At the r2SCAN meta-GGA level, CuMg2Ta2O8 (C2/c) shows a gap slope with pressure of -17.1 meV/GPa, a theoretical gap slope with log volume of 2.35 eV, a theoretical least direct gap slope with log volume of 2.41 eV, a log moment slope with log volume of -0.06 and a hydrostatic bulk modulus of 138 GPa. At the r2SCAN meta-GGA level, rhombohedral Zr3Pd2Al7 (#166) shows a states at the Fermi level of 0.27 per eV per atom. According to r2SCAN meta-GGA, rhombohedral ZnGaPS (#160) has a bulk modulus of 82 GPa. According to r2SCAN meta-GGA, orthorhombic AuAs3 (#25) has an electrons per atom (filled shells, Au 5d) of 9.5, a band centre from the Fermi level (filled shells, Au 5d) of -4.73 eV, an electrons per atom (filled shells, As 4s) of 1.8, a band centre from the Fermi level (filled shells, As 4s) of -10.88 eV, an electrons per atom (filled shells, As 4p) of 3.3 and a band centre from the Fermi level (filled shells, As 4p) of -3.78 eV. At the r2SCAN+rVV10 level, orthorhombic RbLiNd2Se4 (#63) shows a mean electron mass of 0.53 m_e. At the r2SCAN meta-GGA level, orthorhombic CuZnPtO4 (#74) shows a bulk modulus of 170 GPa. At the r2SCAN+rVV10 level, monoclinic Na2CeNp2S6 (#12) shows an electron density of states mass of 1.8 m_e, an effective density of conduction states at 300 K of 6.2e+19 per cm³, a distance to the next conduction band of its spin of 0.05 eV, a distance to the conduction bottom of the other spin of 0.78 eV, a hole mass of 6.7 m_e and a hole density of states mass of 8.7 m_e. At the r2SCAN+rVV10 level, rhombohedral Rb4LaAc3S8 (#166) shows a mean Bader basin volume (Rb) of 29.0 Å³, a mean Bader basin volume (La) of 22.0 Å³, a mean Bader basin volume (Ac) of 25.2 Å³ and a mean Bader basin volume (S) of 37.2 Å³.